First-principles data

Formula & Symmetry & Method & Result \\
\hline
TiSiN & I-4m2 & PBE & DOS within ~0.2 eV of EF 0.736 states/eV per atom; directionally averaged bare plasma frequency 3.455 eV; ab-plane unscreened plasma frequency 3.176 eV; ωp ∥ c 3.955 eV; bulk resistivity × MFP, directional mean 13.50 10⁻¹⁶ Ω m²; ρλ perpendicular to the c-axis 13.72 10⁻¹⁶ Ω m² \\
MgSn2O3 & Cmc2_1 & PBEsol & E_form -1.76 eV/atom \\